DFT results

I-substituted β-Ga2O3 (C2/m, I on O sites, I/(I+O) = 2.78 at.%, 1.6×10²¹ cm⁻³), periodic array of neutral dopants, site beside 3 Ga (1 of them tetrahedral), at the undoped r2SCAN lattice, no spin-orbit coupling | LAK on r2SCAN geometries (remark: not checked against measurements; forms that distort the whole host were lower) | rms electron–impurity matrix element times supercell volume at momentum transfer 0.67 Å⁻¹, 1.21 eV from the band edge: 78 eV Å³
SiGe (F-43m) with P on 6.25% of the Ge sites (1.5×10²¹ cm⁻³), ordered alloy, periodic array of neutral dopants, at the undoped r2SCAN lattice, no spin-orbit coupling | TASK on r2SCAN geometries (remark: not checked against measurements) | rms electron–impurity matrix element times supercell volume at momentum transfer 1.13 Å⁻¹, 0.07 eV from the band edge: 7 eV Å³
InAs (F-43m) with Bi on 1.56% of the As sites (2.8×10²⁰ cm⁻³), periodic array of neutral dopants, at the undoped r2SCAN+rVV10 lattice, no spin-orbit coupling | LAK on r2SCAN geometries (remark: not checked against measurements) | rms electron–impurity matrix element times supercell volume at momentum transfer 0.45 Å⁻¹, 1.25 eV from the band edge: 46 eV Å³
3C-SiC (F-43m) containing 1.5×10²¹ cm⁻³ of substitutional P_C (3.12% of the C sublattice), non-SOC calculation, ordered array of neutral impurities, host at its undoped r2SCAN lattice constants | TASK on r2SCAN geometries (remark: not checked against measurements) | rms electron–impurity matrix element times supercell volume at momentum transfer 1.44 Å⁻¹, 0.00 eV from the band edge: 70 eV Å³
Ti-doped SnO2 (P42/mnm, 3.12% of Sn sites substituted, 8.6×10²⁰ cm⁻³), non-SOC calculation, ordered array of neutral impurities, host at its undoped r2SCAN lattice constants | TASK on r2SCAN geometries (remark: not checked against measurements) | rms electron–impurity matrix element times supercell volume at momentum transfer 0.66 Å⁻¹, 1.28 eV from the band edge: 100 eV Å³
crystalline Si3Ge (P-4m2) with 7.5×10²⁰ cm⁻³ of Sb impurities at 6.25% Ge-site occupancy, ordered alloy phase, periodic dopants in the neutral charge state, undoped r2SCAN lattice vectors, spin-orbit effects omitted | DFT-r2SCAN (remark: not checked against measurements) | rms electron–impurity matrix element times supercell volume at momentum transfer 0.57 Å⁻¹, 0.21 eV from the band edge: 3 eV Å³
Si3Ge (P-4m2) with Bi on 12.5% of the Ge sites (1.5×10²¹ cm⁻³), ordered alloy, periodic array of neutral dopants, at the undoped r2SCAN lattice, no spin-orbit coupling | DFT-r2SCAN (remark: not checked against measurements) | rms electron–impurity matrix element times supercell volume at momentum transfer 1.14 Å⁻¹, 0.20 eV from the band edge: 120 eV Å³
InP (F-43m) with Te on 3.7% of the P sites (7.3×10²⁰ cm⁻³), periodic array of neutral dopants, at the undoped r2SCAN+rVV10 lattice, no spin-orbit coupling | DFT-r2SCAN (remark: not checked against measurements) | rms electron–impurity matrix element times supercell volume at momentum transfer 0.62 Å⁻¹, 0.83 eV from the band edge: 32 eV Å³
Y-doped InGaZnO4 (R3m, 25% of Ga sites substituted, 3.1×10²¹ cm⁻³), crystalline, Ga and Zn in distinct layers, ordered neutral dopants, lattice constants fixed at pristine r2SCAN values, SOC neglected | TASK on r2SCAN geometries (remark: not checked against measurements) | rms electron–impurity matrix element times supercell volume at momentum transfer 1.12 Å⁻¹, 2.69 eV from the band edge: 77 eV Å³
Al-substituted β-Ga2O3 (C2/m, Al on Ga sites, Al/(Al+Ga) = 4.17 at.%, 1.6×10²¹ cm⁻³), ordered array of neutral impurities, 6 nearest-neighbor O, pure host's r2SCAN lattice, local symmetry C_s, spin-orbit coupling neglected | HSE06 on r2SCAN geometries (remark: not checked against measurements; another form is close in energy, and other methods may prefer it) | rms electron–impurity matrix element times supercell volume at momentum transfer 0.67 Å⁻¹, 1.21 eV from the band edge: 22 eV Å³
W-doped SnO2 (P42/mnm, 3.12% of Sn sites substituted, 8.6×10²⁰ cm⁻³), non-SOC calculation, ordered array of neutral impurities, host at its undoped r2SCAN lattice constants | TASK on r2SCAN geometries (remark: not checked against measurements; dopant states pin the Fermi level, so the carrier count is an estimate) | rms electron–impurity matrix element times supercell volume at momentum transfer 0.66 Å⁻¹, 1.28 eV from the band edge: 83 eV Å³
3C-SiC (F-43m) containing 1.5×10²¹ cm⁻³ of substitutional N_C (3.12% of the C sublattice), non-SOC calculation, ordered array of neutral impurities, host at its undoped r2SCAN lattice constants | LAK on r2SCAN geometries (remark: not checked against measurements) | rms electron–impurity matrix element times supercell volume at momentum transfer 1.44 Å⁻¹, 0.00 eV from the band edge: 41 eV Å³
Ge-substituted 4H-SiC (P63mc, 2.78% of C atoms replaced, dopant density 1.3×10²¹ cm⁻³), neutral dopants periodically arranged on quasi-cubic sites (4 Si neighbors, symmetry 3m), undoped lattice constants from r2SCAN, SOC omitted | HSE06 on r2SCAN geometries (remark: not checked against measurements; another form is close in energy, and other methods may prefer it) | rms electron–impurity matrix element times supercell volume at momentum transfer 0.79 Å⁻¹, 0.40 eV from the band edge: 6 eV Å³
La-doped InGaZnO4 (R3m, 25% of In sites substituted, 3.1×10²¹ cm⁻³), crystalline, Ga and Zn in distinct layers, ordered neutral dopants, lattice constants fixed at pristine r2SCAN values, SOC neglected | TASK on r2SCAN geometries (remark: not checked against measurements) | rms electron–impurity matrix element times supercell volume at momentum transfer 1.12 Å⁻¹, 2.69 eV from the band edge: 30 eV Å³
Ti-doped InGaZnO4 (R3m, 6.25% of Zn sites, 7.7×10²⁰ cm⁻³), crystalline, Ga and Zn in distinct layers, ordered neutral dopants, lattice constants fixed at pristine r2SCAN values, SOC neglected | TASK on r2SCAN geometries (remark: not checked against measurements) | rms electron–impurity matrix element times supercell volume at momentum transfer 0.60 Å⁻¹, 1.09 eV from the band edge: 18 eV Å³
Si (Fd-3m) with Sn on 3.12% of the Si sites (1.5×10²¹ cm⁻³), periodic array of neutral dopants, at the undoped r2SCAN lattice, no spin-orbit coupling | DFT-r2SCAN (remark: not checked against measurements) | rms electron–impurity matrix element times supercell volume at momentum transfer 1.15 Å⁻¹, 0.13 eV from the band edge: 15 eV Å³